Calculated properties

tetragonal barium zirconium oxide (BaZrO3) (I4/mcm); r2SCAN; most intense Raman peak 101 cm⁻¹; area percentage of the strongest Raman peak 30; Raman efficiency dS/dΩ of the most intense line 1.4 ×10⁻⁹ per cm per sr; Raman efficiency (total) 4.7 ×10⁻⁹ per cm per sr; mean ε_∞ 4.48 [lab value: BaZrO3 (Pm-3m): electronic permittivity = 4]
CaAl2O4 (P63); r2SCAN; most intense Raman peak 519 cm⁻¹; area percentage of the strongest Raman peak 35; Raman efficiency dS/dΩ of the most intense line 27 ×10⁻⁹ per cm per sr; Raman efficiency (total) 76 ×10⁻⁹ per cm per sr; mean ε_∞ 2.77